Simulation summary

Within r2SCAN+rVV10, the ligand transfer O* + WOF4 → O-WOF3* + F*, which hands F to a top Si atom (originally bonded to 4 O) on amorphous SiO2 with a free OH coverage of 1.4 per nm² (A = 1.45 nm² per surface cell) (remark: one patch of a glass that a learned potential made; the site is in a strained three-membered ring; the surface is metastable, as it has a lower form) is found to have a QTAIM charge of the reacting Si atom in the transition state of 3.33 e, a QTAIM charge of the reacting O atom in the transition state of -1.55 e, a QTAIM charge of the reacting W atom in the transition state of 3.25 e and a QTAIM charge of the reacting F atom in the transition state of -0.79 e.